When TaNb₅C₃ in R3 is calculated with DFT (PBEsol), the formation energy per atom is -0.57 eV atom⁻¹. When Sc₃ZnAl₂ in P4/mmm is calculated with rSCAN (remark: doubtful: it includes the strain energy of another functional's geometry), the formation energy per atom is -0.48 eV atom⁻¹. When Li₆PN in P6̄m2 (m/n superlattice, m = 1, n = 1) is calculated with PBEsol+D3(BJ), the formation energy per atom is -0.53 eV atom⁻¹. We ran SevenNet-0 (machine-learned potential) on Sc₂RuNi in P4/mmm and found that its formation energy per atom is -0.59 eV atom⁻¹.